First-principles data

gas-phase reaction W(CO)5(NCMe) → W(CO)4(NCMe) + CO, NCMe: acetonitrile; ωB97M-V//PBE0-D3(BJ) (remark: this method missed its lab check); Gibbs energy of reaction at 700 K and 1 bar: 52 kJ/mol
gas-phase reaction [Ti(CF3)4]2 → 2 Ti(CF3)4; ωB97M-V//PBE0-D3(BJ) (remark: not checked against measurements; the functionals disagree widely; a species has a lower, rearranged form); Gibbs energy of reaction at 700 K and 1 bar: 28 kJ/mol